Computed values

DFT-r2SCAN gives a neutral Ti vacancy (site 3 of 4) in Ti4VAl2C3 (R3m) (40-atom cell, from the pure elements) a defect formation enthalpy ΔHf of 4.7 eV.